Computed values

Q: What does DFT-r2SCAN give for YAH (YAlO3) (-2.4% uniaxial strain along [1-100])?
A: The calculated smallest direct gap is 4.770 eV.

Task: estimate the HSE06@PBE result for LiAsF6 [R-3] (+2% biaxial strain in the (10-10) plane).
Answer: calculated band gap 7.37 eV